DFT results

HSE06 + spin-orbit coupling gives p-type carriers in Cs<sub>3</sub>Bi in Fm-3m a Seebeck coefficient at 900 K (doping 1e+18 per cm³) of -140 μV/K, a Seebeck coefficient at 900 K (doping 1e+19 per cm³) of 363 μV/K, a Seebeck coefficient at 900 K (doping 1e+20 per cm³) of 295 μV/K and a Seebeck coefficient at 900 K (doping 1e+21 per cm³) of 116 μV/K. HSE gives holes in Sc2W3O12 in Pbcn (remark: The holes are so heavy that they may hop rather than move in bands, which the calculation assumes) a Seebeck coefficient at 900 K (doping 1e+18 per cm³) of 840 μV/K, a Seebeck coefficient at 900 K (doping 1e+19 per cm³) of 642 μV/K, a Seebeck coefficient at 900 K (doping 1e+20 per cm³) of 444 μV/K and a Seebeck coefficient at 900 K (doping 1e+21 per cm³) of 248 μV/K. HSE06 + spin-orbit coupling gives p-type carriers in ordered BaAgSb<sub>0.5</sub>P<sub>0.5</sub> in P-6m2 a Seebeck coefficient at 900 K (doping 1e+18 per cm³) of 82 μV/K, a Seebeck coefficient at 900 K (doping 1e+19 per cm³) of 196 μV/K and a Seebeck coefficient at 900 K (doping 1e+20 per cm³) of 136 μV/K. r2SCAN + spin-orbit coupling predicts that conduction electrons in BaAl<sub>2</sub>O<sub>4</sub> in P6<sub>3</sub>22 has a Seebeck coefficient at 900 K (doping 1e+18 per cm³) of -542 μV/K, a Seebeck coefficient at 900 K (doping 1e+19 per cm³) of -345 μV/K and a Seebeck coefficient at 900 K (doping 1e+20 per cm³) of -162 μV/K. r2SCAN + spin-orbit coupling predicts that electrons in SrMg2WN4 in Pmn21 has a Seebeck coefficient at 900 K (doping 1e+18 per cm³) of -633 μV/K, a Seebeck coefficient at 900 K (doping 1e+19 per cm³) of -435 μV/K, a Seebeck coefficient at 900 K (doping 1e+20 per cm³) of -242 μV/K and a Seebeck coefficient at 900 K (doping 1e+21 per cm³) of -94 μV/K. HSE06 + spin-orbit coupling gives conduction electrons in Zr<sub>3</sub>SnO<sub>8</sub> in P-43m a Seebeck coefficient at 900 K (doping 1e+18 per cm³) of -836 μV/K, a Seebeck coefficient at 900 K (doping 1e+19 per cm³) of -638 μV/K, a Seebeck coefficient at 900 K (doping 1e+20 per cm³) of -440 μV/K and a Seebeck coefficient at 900 K (doping 1e+21 per cm³) of -249 μV/K. r2SCAN + spin-orbit coupling predicts that conduction electrons in CaSn<sub>2</sub>F<sub>6</sub> in P-1 has a Seebeck coefficient at 900 K (doping 1e+18 per cm³) of -711 μV/K, a Seebeck coefficient at 900 K (doping 1e+19 per cm³) of -513 μV/K, a Seebeck coefficient at 900 K (doping 1e+20 per cm³) of -318 μV/K and a Seebeck coefficient at 900 K (doping 1e+21 per cm³) of -141 μV/K. HSE gives holes in NdPdAs in P63/mmc a Seebeck coefficient at 900 K (doping 1e+18 per cm³) of -12 μV/K, a Seebeck coefficient at 900 K (doping 1e+19 per cm³) of -12 μV/K, a Seebeck coefficient at 900 K (doping 1e+20 per cm³) of -7 μV/K and a Seebeck coefficient at 900 K (doping 1e+21 per cm³) of 27 μV/K. r2SCAN + spin-orbit coupling predicts that electrons in Ag2PtF6 in R-3 (remark: The electrons are so heavy that they may hop rather than move in bands, which the calculation assumes) has a Seebeck coefficient at 900 K (doping 1e+18 per cm³) of -846 μV/K, a Seebeck coefficient at 900 K (doping 1e+19 per cm³) of -648 μV/K, a Seebeck coefficient at 900 K (doping 1e+20 per cm³) of -449 μV/K and a Seebeck coefficient at 900 K (doping 1e+21 per cm³) of -249 μV/K. r2SCAN + spin-orbit coupling predicts that p-type carriers in monoclinic CoSb<sub>2</sub> in P2<sub>1</sub>/c (remark: The undoped crystal's own electrons and holes change the coefficient by 10 μV/K or more up to 10²⁰ per cm³ at 300 K, up to 10²⁰ at 600 K and up to 10²¹ at 900 K, and the second set's often at heavier doping and lower temperature too. Those values, of which some even have their sign reversed, hang on the overlap, and on giving electrons and holes the same relaxation time. HSE06 gives these bands no gap) has a Seebeck coefficient at 900 K (doping 1e+18 per cm³) of -8 μV/K, a Seebeck coefficient at 900 K (doping 1e+19 per cm³) of -7 μV/K, a Seebeck coefficient at 900 K (doping 1e+20 per cm³) of 6 μV/K and a Seebeck coefficient at 900 K (doping 1e+21 per cm³) of 57 μV/K. r2SCAN + spin-orbit coupling gives conduction electrons in Na<sub>5</sub>GaGe<sub>2</sub> in P2<sub>1</sub>/m (remark: The undoped crystal's own electrons and holes change the coefficient by 10 μV/K or more up to 10¹⁸ per cm³ at 600 K and up to 10¹⁹ at 900 K, and the second set's often at heavier doping and lower temperature too. Those values hang on the gap, and on giving electrons and holes the same relaxation time. r2SCAN usually makes a gap too narrow. HSE06 gives these bands a gap of 0.38 eV) a Seebeck coefficient at 900 K (doping 1e+18 per cm³) of -214 μV/K, a Seebeck coefficient at 900 K (doping 1e+19 per cm³) of -274 μV/K, a Seebeck coefficient at 900 K (doping 1e+20 per cm³) of -219 μV/K and a Seebeck coefficient at 900 K (doping 1e+21 per cm³) of -104 μV/K. HSE06 + spin-orbit coupling gives conduction electrons in ScGeSe<sub>3</sub> in Cmc2<sub>1</sub> a Seebeck coefficient at 900 K (doping 1e+18 per cm³) of 3 μV/K, a Seebeck coefficient at 900 K (doping 1e+19 per cm³) of 3 μV/K, a Seebeck coefficient at 900 K (doping 1e+20 per cm³) of 3 μV/K and a Seebeck coefficient at 900 K (doping 1e+21 per cm³) of 3 μV/K.